Simulation summary

We ran G0W0@r2SCAN (with r2SCAN's spin-orbit coupling added) on Zn4Be3H4Te5 in P-4 and found that its theoretical least direct gap by G0W0 with spin-orbit coupling is 3.20 eV and its theoretical excess of the least direct gap over the band gap by G0W0 with spin-orbit coupling is 0.00 eV. We ran G0W0@r2SCAN (with r2SCAN's spin-orbit coupling added) on Zn3WN4 in Pmn21 and found that its theoretical least direct gap by G0W0 with spin-orbit coupling is 4.07 eV and its theoretical excess of the least direct gap over the band gap by G0W0 with spin-orbit coupling is 0.25 eV.